Computed values

compound  system  functional  remark  CBM depth below vacuum [eV]
BeAl2S4  2D form  PBEsol  -  3.47
GeSb2Se2Te2  2D form, under an in-plane biaxial strain of +0.75%  RPBE  doubtful  5.20
GaGe2SbS5  sheet, on the lattice of ScGe2SbS5  PBEsol  doubtful  5.16
Sb2SeTe2  sheet, +0.5% uniaxial strain along a shortest lattice vector  PBEsol  doubtful  4.70
indium(II) selenide  2D form, under an in-plane biaxial strain of +1.5%  MS2  -  4.32
FeGaO2Cl2  2D form  PBE+U  doubtful  5.02
Sb4S3SeTe2  2D form, +2.4% in-plane uniaxial strain perpendicular to the shortest lattice vector  r²SCAN  doubtful  4.54
MoSeTe  2D form, -1.2% in-plane uniaxial strain perpendicular to the shortest lattice vector  HSE06@PBE  -  3.45
MoTe2  sheet  PBEsol  -  3.75
KF  sheet  PBEsol  -  0.75
indium(II) sulfide  2D form, under an in-plane biaxial strain of -0.75%  PBE0@PBE  -  3.74
ordered ZrS1.5Se0.5  2D form, using the Sn2S3Se cell parameters  HSE06@PBE  -  4.82
W2Se3Te  sheet  LDA  doubtful  3.41
tungsten(IV) selenide  2D form  PBEsol  -  3.53
GeBiInS4  2D form  r²SCAN  doubtful  5.53
Ge2SeTe  sheet, +1% uniaxial strain in its plane, at right angles to a shortest lattice vector  PBE0@PBE  -  3.08
GeBi2Se2Te2  2D form  HSE06@PBE  doubtful  5.49
ordered In0.5Ga0.5Se  2D form  LDA  doubtful  4.59
SnZnSSe  2D form, using the SnCdSSe cell parameters  LAK  doubtful  3.91
InSb3Se3Te3  2D form  HSE06@PBE  doubtful  4.63
zirconium disulphide  2D form  MS2  -  5.23
gallium monoselenide  2D form, under an in-plane biaxial strain of +0.8%  PBEsol  -  3.93
SnPtS4  2D form, under an in-plane biaxial strain of -1%  PW91  -  4.93
SnSSe  2D form  HSE06@PBE  doubtful  5.55
indium(II) telluride  2D form  HSE06  -  3.45
germanium monophosphide  2D form  PBEsol  -  4.04
In4Te2SeS  2D form, εxx = +1.5%, other strain components zero, x ∥ shortest lattice vector  HSE06@PBE  doubtful  4.16
InSbSe3  2D form  optB86b-vdW  doubtful  5.28
Hf2ZrS3Se3  2D form, uniaxial Δa/a0 = +0.5%, with a the shortest lattice vector  PBEsol  -  5.15
bismuth sulphide  2D form, under an in-plane biaxial strain of +1%  SCAN  -  4.57
plumbous iodide  2D form  PBE0@PBE  -  3.21
Sn2Ge2Se5S3  2D form, under an in-plane biaxial strain of -2.4%  HSE06@PBE  doubtful  5.33